1. CsCaLaI₆ [P312, #149]: DFT-PBEsol minimum optical phonon frequency ω_min at the Γ point (imaginary modes negative) 12.49 cm-1, direction-averaged optical dielectric constant 3.320, orientationally averaged refractive index in the long-wavelength limit 1.822, ne − no -0.101
2. double perovskite strontium aluminum tantalate, -2.4% uniaxial strain along [001]: PET-OMat-S (machine-learned potential) minimum optical phonon frequency ω_min at the Γ point (imaginary modes negative) -49.36 cm-1
3. CsInRuH₆ [P312, #149]: MACE-MPA-0 (machine-learned potential) minimum optical phonon frequency ω_min at the Γ point (imaginary modes negative) 23.53 cm-1
4. Ca₃MgN [Pm3̄m, #221]: PET-MAD-S 1.6 (machine-learned potential) minimum optical phonon frequency ω_min at the Γ point (imaginary modes negative) 154.9 cm-1
5. LaAuCo2 [R3m]: SevenNet-0 (machine-learned potential) minimum optical phonon frequency ω_min at the Γ point (imaginary modes negative) 61.47 cm-1
6. Cu₂SnGeTe₄ [I4̄2m, #121]: MACE-MPA-0 (machine-learned potential) minimum optical phonon frequency ω_min at the Γ point (imaginary modes negative) 18.52 cm-1
7. CuAu-ordered copper indium disulfide [P4̄m2, #115], +3% biaxial strain in the (100) plane, other dimensions held: DFT-r2SCAN (remark: doubtful) minimum optical phonon frequency ω_min at the Γ point (imaginary modes negative) 66.76 cm-1
8. Cd₂OTe [P3m1, #156], at 1 GPa: DFT-r2SCAN minimum optical phonon frequency ω_min at the Γ point (imaginary modes negative) 22.39 cm-1
9. HgZn₃Te₄ [P4̄3m, #215]: DFT-PBEsol minimum optical phonon frequency ω_min at the Γ point (imaginary modes negative) 32.88 cm-1, ne − no 0.000
10. InGa₂Al₃As₄Sb₂ [Cm, #8], -1.5% uniaxial strain along [100]: PET-OMAD-S (machine-learned potential) minimum optical phonon frequency ω_min at the Γ point (imaginary modes negative) 37.83 cm-1
11. LiIrSe₂ [R3̄m, #166], +1.5% biaxial strain in the (11-20) plane: DFT-PBEsol minimum optical phonon frequency ω_min at the Γ point (imaginary modes negative) 49.32 cm-1
12. Ag₂ZnPbTe₄ [I4̄2m, #121]: DFT-r2SCAN minimum optical phonon frequency ω_min at the Γ point (imaginary modes negative) 32.39 cm-1
13. SnTeS₄ [P2/m, #10]: r²SCAN+D3(BJ) minimum optical phonon frequency ω_min at the Γ point (imaginary modes negative) 58.72 cm-1
14. Hf₂CAs [P6₃/mmc, #194]: SevenNet-l3i5 (machine-learned potential) minimum optical phonon frequency ω_min at the Γ point (imaginary modes negative) 61.14 cm-1
15. InGaAsSb [R3m]: DFT-PBEsol minimum optical phonon frequency ω_min at the Γ point (imaginary modes negative) 37.81 cm-1
16. iodine(III) fluoride [Cmc2₁, #36], at 1 GPa: rVV10 minimum optical phonon frequency ω_min at the Γ point (imaginary modes negative) 33.40 cm-1
17. CsAuC2 [P4/mmm]: DFT-r2SCAN minimum optical phonon frequency ω_min at the Γ point (imaginary modes negative) 20.31 cm-1
18. Na₂SrPbCl₆ [R3, #146], +2.25% shear strain between [11-20] and [1-100]: DFT-PBEsol minimum optical phonon frequency ω_min at the Γ point (imaginary modes negative) 60.29 cm-1, direction-averaged optical dielectric constant 3.062, orientationally averaged refractive index in the long-wavelength limit 1.750
19. Y₂AlInO₆ [Cm, #8], -3% biaxial strain in the (100) plane, other dimensions held: DFT-r2SCAN minimum optical phonon frequency ω_min at the Γ point (imaginary modes negative) 90.34 cm-1
20. SrCd₂PbTeSe₃ [Pm, #6]: PET-OMAD-S (machine-learned potential) minimum optical phonon frequency ω_min at the Γ point (imaginary modes negative) 33.58 cm-1
21. ZrPdSn [F4̄3m, #216], +2% biaxial strain in the (111) plane: PET-MAD-S 1.6 (machine-learned potential) minimum optical phonon frequency ω_min at the Γ point (imaginary modes negative) 163.8 cm-1
22. platinum digermanide [Pnnm, #58]: PET-OMAD-S (machine-learned potential) minimum optical phonon frequency ω_min at the Γ point (imaginary modes negative) 63.66 cm-1
23. WMoVC₃ [P6̄, #174]: DFT-r2SCAN minimum optical phonon frequency ω_min at the Γ point (imaginary modes negative) 199.6 cm-1
24. TiAlO₃ [R3̄, #148], +1% biaxial strain in the (0001) plane: DFT-PBEsol minimum optical phonon frequency ω_min at the Γ point (imaginary modes negative) 57.90 cm-1
25. LuHfSbO₆ [P312, #149], on the lattice of LaHfSbO6: DFT-PBEsol minimum optical phonon frequency ω_min at the Γ point (imaginary modes negative) 74.11 cm-1, direction-averaged optical dielectric constant 4.281, orientationally averaged refractive index in the long-wavelength limit 2.069, ne − no -0.171
26. Ba₂MoZnN [P4/mmm, #123]: SevenNet-l3i5 (machine-learned potential) minimum optical phonon frequency ω_min at the Γ point (imaginary modes negative) -448.0 cm-1
27. Cr₂MoVN₄ [P3m1, #156], +1.6% biaxial strain in the (0001) plane: MACE-MPA-0 (machine-learned potential) minimum optical phonon frequency ω_min at the Γ point (imaginary modes negative) 117.7 cm-1
28. Ti₅VNiPd [Pmm2, #25], +4.5% biaxial strain in the (100) plane: DFT-PBEsol minimum optical phonon frequency ω_min at the Γ point (imaginary modes negative) 130.5 cm-1
29. CdSnSe2 [P4/mmm], on the lattice of CdPbSe2: DFT-r2SCAN minimum optical phonon frequency ω_min at the Γ point (imaginary modes negative) -40.56 cm-1
30. Bi2Te3-type In2Te3 [R-3m], +4.5% uniaxial strain along [11-20], other dimensions held: rVV10 minimum optical phonon frequency ω_min at the Γ point (imaginary modes negative) -38.66 cm-1
31. magnesium germanium nitride [R3m, #160], +0.5% uniaxial strain along [0001]: PET-MAD-S 1.6 (machine-learned potential) minimum optical phonon frequency ω_min at the Γ point (imaginary modes negative) 170.7 cm-1, Tr(κL)/3 at 300 K 52.48 W m-1 K-1, lattice contribution to the thermal conductivity normal to the c axis at 300 K 57.74 W m-1 K-1, phonon thermal conductivity along the c-axis at 300 K 41.96 W m-1 K-1, orientation-averaged phonon thermal conductivity at 300 K for isotopically pure material 59.55 W m-1 K-1
32. LaFe₂Ge₂ [I4/mmm, #139], +0.8% uniaxial strain along [100]: DFT-HSE06 minimum optical phonon frequency ω_min at the Γ point (imaginary modes negative) 104.5 cm-1